According to binary-encounter-Bethe (BEB) theory on Hartree-Fock orbitals with an ωB97M-V threshold, gaseous FeH(CO) (name: carbonylhydridoiron) (remark: not checked against measurements; Hartree-Fock's electronic state may differ from DFT's) has a total electron-impact ionization cross section at 10 eV of 0.116 Å², a total electron-impact ionization cross section at 12 eV of 0.373 Å², a total electron-impact ionization cross section at 15 eV of 1.00 Å², a total electron-impact ionization cross section at 20 eV of 2.18 Å², a total electron-impact ionization cross section at 30 eV of 4.09 Å² and a total electron-impact ionization cross section at 50 eV of 5.71 Å².

At the PBE0-D3(BJ) level, the gas-phase reaction AlCl2(OEt) → AlCl(OEt) + Cl (remark: not checked against measurements) shows a bond dissociation enthalpy at 298 K of 476.0 kJ/mol and a reaction entropy at 298 K and 1 bar of 135 J/(mol K).

At the DFT (r2SCAN) level, C solute atom in the [001]-tilt Σ5 (210) symmetric grain boundary of bcc Mo (most stable interstitial site, one solute atom per 0.89 nm²) (remark: this method missed its lab check) shows a segregation energy from an interstitial site in bulk Mo (negative if bound) of -2.31 eV.

At the harmonic transition-state theory on optB88-vdW//rev-vdW-DF2 level, *CH3NC → *CH2NC + *H over Cu(111) (remark: the same calculation in rev-vdW-DF2 missed its lab check on barriers) shows a log10 of the forward rate constant in s⁻¹ (200 °C) of -1.9, a log10 of the forward rate constant in s⁻¹ (300 °C) of 0.6, a log10 of the forward rate constant in s⁻¹ (400 °C) of 2.3 and a log10 of the backward rate constant in s⁻¹ (300 °C, per site at unit coverages) of 7.5.